Computed values

[r2SCAN with semicore states] a-InGaO (In:Ga = 1:2), O atom (bonded to 1 In and 3 Ga at 1.93 to 2.33 Å), quenched, defect-free, sample ID 2 (remark: such values missed their lab check; a learned potential made the glass): ¹⁷O NMR quadrupolar coupling parameter C_Q = 2.54 MHz
[rev-vdW-DF2//r2SCAN+rVV10] initially unpassivated tungsten (110) surface with hydrogen adsorbed to an areal density of 28.3 atoms/nm², reaction H(g) → H(surface), 0.85 nm² supercell (remark: r2SCAN+rVV10 missed its lab check): avg. reaction energy, zero to current coverage = -2.76 eV
[DFT (r2SCAN)] TiSi2 (space group Fddd), free-standing 0.56 nm diameter [001] nanowire, with a the shortest axis and c the longest, 15 atoms per repeat, as Ti5Si10 (remark: partly reconstructed from the ideal cut; magnetic here, unlike the bulk, perhaps spuriously): average change in bond distances from the unrelaxed bulk cut to the optimized geometry = 2.6 %, greatest width of the nanowire between atomic centres = 4.7 angstrom
[hybrid DFT (HSE06)] Σ11 (441)/(-2-25)[1-10] asymmetric tilt grain boundary in rock-salt MgO (remark: not checked against measurements): grain-boundary energy, γGB = 2.591 J m-2
[harmonic transition-state theory on optB88-vdW//rev-vdW-DF2] H-transfer step from adsorbed CH3C(CH)NH2 to the Co(0001) surface, CH3C(CH)NH2* → CH3C(C)NH2* + H* (remark: the same calculation in rev-vdW-DF2 missed its lab check on barriers): 200 °C forward rate constant, log10(k/s⁻¹) = 9.1, 300 °C forward rate constant, log10(k/s⁻¹) = 9.9, 400 °C forward rate constant, log10(k/s⁻¹) = 10.4, log10 of the reverse rate constant in s⁻¹ at 300 °C, per site at unit coverages = 8.5
[DFT (PBEsol)] polar orthorhombic (Pca21) Hf0.5Zr0.5O2 with N on 1.56% of the anion sites and F on 1.56% of the anion sites, σ = 0, Hf16Zr16O62NF SQS (one configuration), monodomain, direction 1 = longest axis, direction 3 = +P defined from the fluorite structure (remark: not checked against measurements): piezoelectric coefficient e33 = -1.30 C m⁻², piezoelectric coefficient e31 = -1.49 C m⁻², piezoelectric coefficient e32 = -1.53 C m⁻², piezoelectric coefficient e15 = -0.24 C m⁻², piezoelectric coefficient e24 = 0.69 C m⁻²
[B2GP-PLYP-D3(BJ)//ωB97X-D3(BJ)] gaseous BH2(SiH3), name: (silyl)borane (remark: not checked against measurements): vertical ionization potential = 10.83 eV, ionization energy (adiabatic) = 9.53 eV, vertical electron affinity EA_v = 0.46 eV, adiabatic electron affinity (AEA) = 0.71 eV, anion VDE = 0.84 eV
[r2SCAN-D4//ωB97X-D3(BJ)] appearance of Cl⁺ from gaseous C2F5Cl under electron impact (co-products: C2F5 + 2 e⁻), parent molecule: chloropentafluoroethane: thermochemical threshold at 0 K = 16.52 eV